{"compound": "Sr2ZrTiO6", "space_group": "Amm2", "system": "started as Amm2", "method": "PBE", "remark": "doubtful", "me* [m0]": 0.80}
{"compound": "scandium(III) nitride", "space_group": "P6₃/mmc, #194", "system": "+1.5% biaxial strain in the (0001) plane, other dimensions held", "method": "optB88-vdW", "me* [m0]": 0.38}
{"compound": "NaBiZr₂O₆ (sodium bismuth zirconium oxide)", "space_group": "P4mm, #99", "method": "mBJ", "me* [m0]": 1.12}
{"compound": "SiO2", "space_group": "Pna21", "method": "PW91", "me* [m0]": 0.73, "experiment": "SiO2 (amorphous): electron mass 0.5 m_e (film, tunnelling effective mass, thermally grown thin oxide, Fowler-Nordheim tunnelling)"}
{"compound": "cubic perovskite cesium triiodogermanate", "method": "r2SCAN", "me* [m0]": 0.10}
{"compound": "ZnInAlO₄ (zinc indium aluminum oxide)", "space_group": "Imma, #74", "system": "+1.12% shear strain between [100] and [001]", "method": "r2SCAN", "me* [m0]": 0.28}
{"compound": "YScAl₂O₆ (yttrium scandium aluminum oxide)", "space_group": "P-3m1, #164", "system": "on the lattice of YLuAl2O6", "method": "r2SCAN", "me* [m0]": 0.42}
{"compound": "alpha-antimony sesquioxide", "system": "+1% biaxial strain in the (001) plane, other dimensions held", "method": "r2SCAN+D4", "me* [m0]": 0.58}